DFT results

| Compound | System | Functional | Total spin-up minus spin-down population of the Hf atoms [electrons] | Total spin-up minus spin-down population of the O atoms [electrons] | Total spin-up minus spin-down population of the Si atoms [electrons] | Total spin-up minus spin-down population of the Sn atoms [electrons] |
|---|---|---|---|---|---|---|
| baddeleyite-type hafnium dioxide | nearest-neighbor Si$_\text{Hf}$–Sn$_\text{Hf}$ pair, charge state +1, total spin 1/2, approximate point group C1 | DD-PBE0 on HSE06 geometries | -0.02 | 1.02 | -0.01 | 0.00 |